r²SCAN+U run on Cs2VO(P2O7) in Pnma (remark: without LO-TO splitting) finished: highest zone-center phonon frequency = 1255 cm⁻¹
r2SCAN run on Pb2ZrTiO6 (lead zirconate titanate 50/50) in Cm (remark: without LO-TO splitting) finished: highest zone-center phonon frequency = 718 cm⁻¹
r²SCAN+rVV10 run on BiGe5Te4 in I4/mmm (remark: has imaginary modes; without LO-TO splitting) finished: highest zone-center phonon frequency = 131 cm⁻¹
r2SCAN run on SnGe4O9 in C2 (remark: without LO-TO splitting) finished: highest zone-center phonon frequency = 956 cm⁻¹
r2SCAN run on Ba3RuO7 in P4/mbm (remark: has imaginary modes; without LO-TO splitting) finished: highest zone-center phonon frequency = 735 cm⁻¹
r²SCAN+rVV10 run on TlMgPO4·6H2O in Pmn21 (remark: has imaginary modes; without LO-TO splitting) finished: highest zone-center phonon frequency = 3508 cm⁻¹
r2SCAN run on Y4N2Te2Se in C2/m (remark: without LO-TO splitting) finished: highest zone-center phonon frequency = 641 cm⁻¹
r²SCAN+rVV10 run on BaMnS2 in Pnma (remark: without LO-TO splitting) finished: highest zone-center phonon frequency = 407 cm⁻¹
r2SCAN run on Bi(BF4)3 in P6_3/m (remark: without LO-TO splitting) finished: highest zone-center phonon frequency = 1335 cm⁻¹
r2SCAN run on CuBF4 (cuprous tetrafluoroborate) in P2_1/c (remark: without LO-TO splitting) finished: highest zone-center phonon frequency = 1146 cm⁻¹
r²SCAN+U run on CaMnSbO6 in P-31c (remark: without LO-TO splitting) finished: highest zone-center phonon frequency = 664 cm⁻¹
r2SCAN run on PbTeO3 (lead(II) tellurite) in P4_1 (remark: without LO-TO splitting) finished: highest zone-center phonon frequency = 746 cm⁻¹
PBEsol+U run on Ni5O8 in C2/m (remark: without LO-TO splitting) finished: highest zone-center phonon frequency = 681 cm⁻¹
r²SCAN+rVV10 run on Cs3Sn2I2Cl5 in I4/mmm (remark: has imaginary modes; without LO-TO splitting) finished: highest zone-center phonon frequency = 195 cm⁻¹
r2SCAN run on EuCuSb in P6_3/mmc (remark: without LO-TO splitting) finished: highest zone-center phonon frequency = 196 cm⁻¹
r²SCAN+rVV10 run on SrAu2Te2 in I4_1/amd (remark: has imaginary modes; without LO-TO splitting) finished: highest zone-center phonon frequency = 201 cm⁻¹